TaAgS3(1 1 0) surface (space group Cmcm) (t_film = 13.2 Å) was studied in rev-vdW-DF2 (remark: doubtful: it includes the strain energy of another functional's geometry), where its E_surf equals 1.07 J/m².
Pb3SeTe2(0 0 1) surface (space group Immm) (t_film = 20.1 Å) was studied in GGA-PBE (remark: doubtful: it includes the strain energy of another functional's geometry), where its E_surf equals 0.34 J/m².
Within PET-MAD-S 1.6 (machine-learned potential), delafossite AlAgO2(11-20) surface (space group R-3m) (t_film = 5.8 Å) is found to have an E_surf of 1.29 J/m².
Within GGA-PBEsol, ZrHfCN(11-20) surface (space group R3m) (t_film = 4.9 Å) (remark: doubtful: it includes the strain energy of another functional's geometry) is found to have an E_surf of 3.61 J/m².
Within LDA, Ni3Pd(1 1 0) surface (space group Pmmm) (t_film = 8.3 Å) (remark: doubtful: it includes the strain energy of another functional's geometry) is found to have an E_surf of 2.41 J/m².
Within r²SCAN, InSc2YN4(1 0 0) surface (space group I-4m2) (t_film = 11.6 Å) is found to have an E_surf of 1.09 J/m².
Within PET-MAD-S 1.6 (machine-learned potential), CuAgF4(0 0 1) surface (space group P2_1/c) (t_film = 5.7 Å) is found to have an E_surf of 0.23 J/m².
The (110) surface of H4NBr (space group P-43m) (5.6 Å film) was studied in r²SCAN, where its E_surf equals 0.20 J/m².
CdZnO2(1 1 0) surface (space group P4/mmm) (t_film = 4.5 Å) was studied in PET-OMAD-S (machine-learned potential), where its E_surf equals 0.52 J/m².
AuPd(11-20) surface (space group R-3m) (t_film = 8.5 Å) was studied in EAM (force field), where its E_surf equals 1.43 J/m².
Within GGA-PBE, Cd2SiO4(0 1 0) surface (space group Pbam) (t_film = 9.7 Å) is found to have an E_surf of 1.09 J/m².
Within GGA-PBE, FeF2(0 0 1) surface (space group P4_2/mnm) (t_film = 7.1 Å) (remark: not the ground state; doubtful: it includes the strain energy of another functional's geometry) is found to have an E_surf of 0.43 J/m².